Crystal & Space group & Functional & Result \\
\hline
CaCu$_{2}$Si & Cmcm & r2SCAN meta-GGA & unscreened plasma energy of free electrons 4.39 eV; least unscreened plasma energy over polarisations 3.34 eV; lowest plasmon 13.34 eV; plasmonic quality −ε1/ε2 at 633 nm 0.01; sunlight absorbed by an opaque piece 45 %; daylight through a 10 nm film 42 % \\
Bi$_{2}$MgO$_{4}$ & C2/m & GW (G0W0@r2SCAN) & calculated band gap 3.59 eV \\
Cu$_{5}$Ge$_{2}$S$_{7}$ & Cc & HSE06 hybrid DFT & calculated band gap 0.00 eV \\
Ti2SiAsTe2 & P-4m2 & r2SCAN+rVV10 & energy of formation -0.72 eV per atom \\
Sc$_{2}$Ni$_{3}$Ge & R-3m & r2SCAN meta-GGA & states at the Fermi level 0.50 per eV per atom \\
Sr3Ce2ThN6 & C2/m & r2SCAN meta-GGA & electrons per atom (filled shells, Th 5f) 0.7; band centre from the valence band top (filled shells, Th 5f) -0.99 eV; electrons per atom (filled shells, N 2p) 4.2; band centre from the valence band top (filled shells, N 2p) -1.21 eV \\
La$_{3}$Rh$_{8}$Sn & R3m & r2SCAN meta-GGA & plasma frequency 3.07 eV; rms Fermi velocity 3.06 ×10⁵ m/s; resistivity times mean free path 17.6 ×10⁻¹⁶ Ω m²; lowest plasma frequency 2.69 eV; highest plasma frequency 3.24 eV; resistivity times mean free path along best axis 15.9 ×10⁻¹⁶ Ω m² \\
CaIrZn & Imma & r2SCAN meta-GGA & states at the Fermi level 0.62 per eV per atom \\
Ru2RhPt & Pmma & r2SCAN meta-GGA & states at the Fermi level 1.06 per eV per atom \\
Ag10In6Ga & P-31m & r2SCAN meta-GGA & plasma frequency 5.63 eV; rms Fermi velocity 9.52 ×10⁵ m/s; resistivity times mean free path 15.9 ×10⁻¹⁶ Ω m²; lowest plasma frequency 4.99 eV; highest plasma frequency 5.93 eV; resistivity times mean free path along best axis 14.5 ×10⁻¹⁶ Ω m² \\
MoCoNi$_{3}$ & Cm & r2SCAN meta-GGA & mean Bader basin volume (Mo) 13.0 Å³; mean Bader basin volume (Co) 10.9 Å³; mean Bader basin volume (Ni) 11.1 Å³ \\
KPuSn2Cl8 & P-1 & r2SCAN+U & electrons per atom (filled shells, K 3p) 6.0; band centre from the valence band top (filled shells, K 3p) -12.45 eV; electrons per atom (filled shells, Pu 6d) 1.7; electrons per atom (filled shells, Pu 5f) 5.2; band centre from the valence band top (filled shells, Pu 5f) -0.54 eV; electrons per atom (filled shells, Sn 5s) 1.9 \\